Calculated properties

## h-BN (P63/mmc), N on B's site, at the measured lattice, charge -1, spin 1/2, about Cs symmetry, nucleus: B with 3 N at 1.38 to 1.48 Å, 2.84 Å from the atom with the most spin, mean of 2 alike
r2SCAN on HSE06 geometries results
remark: a lower, rearranged state exists; in a test radical the isotropic part was over 25% off the all-electron value
isotropic ¹¹B hyperfine coupling a: -3.22 MHz
axial ¹¹B hyperfine coupling b (A∥ = a + 2b): -1.40 MHz